MgMnTe2 (P-4m2) by r²SCAN+rVV10 → linear pressure coefficient of E<sub>g</sub> -22.3 meV/GPa, calculated hydrostatic deformation potential of the gap (dE_g/dlnV) 0.90 eV, calculated direct band gap deformation potential ∂E<sub>g</sub>,dir/∂ln V 1.58 eV, d(log moment)/d(log volume) 0.17, bulk modulus (K) 40.5 GPa
HfNiSb (P-6m2) by DFT-r2SCAN → N(E<sub>F</sub>) 0.68 per eV per atom
C<sub>12</sub>H<sub>10</sub>N<sub>6</sub> (P-1) by DFT-HSE06 → calculated smallest direct gap 2.92 eV, calculated band gap including spin-orbit coupling 2.82 eV
AlPtY (P2<sub>1</sub>/m) by DFT-r2SCAN → N(E<sub>F</sub>) 0.54 per eV per atom
InBr (indium(I) bromide) (Cmcm) by r²SCAN+rVV10 → linear pressure coefficient of E<sub>g</sub> -250 meV/GPa, calculated hydrostatic deformation potential of the gap (dE_g/dlnV) 5.31 eV, calculated direct band gap deformation potential ∂E<sub>g</sub>,dir/∂ln V 3.82 eV, bulk modulus (K) 21.2 GPa
C<sub>8</sub>H<sub>12</sub>O<sub>6</sub>P<sub>2</sub> (P2<sub>1</sub>/c) by r²SCAN+rVV10 → formation energy -0.74 eV/atom
C<sub>7</sub>H<sub>5</sub>CuN<sub>6</sub>S (P2<sub>1</sub>/c) by r²SCAN+rVV10 → energy separation between the two highest valence bands 0.00 eV
C<sub>11</sub>H<sub>13</sub>BrN<sub>2</sub>O<sub>2</sub> (P2<sub>1</sub>) by r²SCAN+rVV10 → average net Bader charge per C atom 0.23 e, average net Bader charge per H atom 0.24 e, average net Bader charge per O atom -1.23 e, average net Bader charge per N atom -1.24 e, average net Bader charge per Br atom -0.72 e
AgHfPd (I4mm) by DFT-r2SCAN → Fermi-level DOS including spin-orbit effects 0.34 per eV per atom
In<sub>2</sub>Se<sub>3</sub>Zr (P2<sub>1</sub>/m) by DFT-HSE06 → calculated bandgap 0.37 eV
Au<sub>2</sub>CNNb<sub>4</sub> (P-3m1) by DFT-r2SCAN → reflectivity (450 nm) 56 %, reflectivity (550 nm) 54 %, reflectivity (633 nm) 54 %, reflectivity (650 nm) 54 %
Hf5In3B (P63/mcm) by DFT-r2SCAN → ε′(633 nm) -0.21, ε<sub>2</sub> at 633 nm 19
SrGd2O4 (Fd-3m) by DFT-r2SCAN → B<sub>0</sub> 111 GPa
GaPO<sub>4</sub> (gallium phosphate) (Cc) by DFT-r2SCAN → elastic constant C<sub>11</sub> 109 GPa, elastic constant C<sub>12</sub> 16.1 GPa, elastic constant C<sub>13</sub> 50.8 GPa, elastic constant C<sub>22</sub> 36.9 GPa, elastic constant C<sub>23</sub> 23.6 GPa, elastic constant C<sub>33</sub> 106 GPa
HfS<sub>8</sub>Sm<sub>3</sub>Tl<sub>3</sub> (R-3m) by r²SCAN+rVV10 shifted to the HSE06 gap → n(E ⊥ c) at 589 nm 2.74, n (E ∥ c, λ = 589 nm) 2.81
Mn<sub>2</sub>NiZn (P4mm) by DFT-r2SCAN → reflectivity (450 nm) 55 %, reflectivity (550 nm) 54 %, reflectivity (633 nm) 51 %, reflectivity (650 nm) 51 %